Calculated properties

When the (010) orthorhombic Li2AgCl3 surface (Immm, #71) (5.2 Å film) is calculated with GGA-PBEsol, the ionization potential is 6.0 eV.

We ran LAK on a (001) film of KO4Cl (about 7 Å thick) and found that its ionization potential is 7.9 eV.

When the (11-20) rhombohedral ordered ZnS0.5Te0.5 surface (R3m, #160) (6.1 Å film) is calculated with GGA-PBEsol, the ionization potential is 5.5 eV.

As measured, MgO (Fm-3m) has an ionisation energy of 6.7 eV (MIES). We ran LAK on the (110) magnesium oxide surface (10.4 Å film) and found that its ionization potential is 4.9 eV.

We ran HSE on the (11-20) surface of Cd3S2Se (P3m1) (8.5 Å film) and found that its ionization potential is 6.5 eV.

We ran GGA-PBE on the (100) tetragonal Si3GeSn2 surface (I-4m2, #119) (8.3 Å film, hydrogen-capped) and found that its ionization potential is 4.5 eV.

When a thin (11-20)-oriented layer of germanium telluride (about 13 Å thick, with Pb for the outermost Ge) is calculated with HSE, the ionization potential is 4.4 eV.

When the (010) orthorhombic Y2Sc3N5 surface (Immm, #71) (7.0 Å film) is calculated with GGA-PBEsol, the ionization potential is 3.4 eV.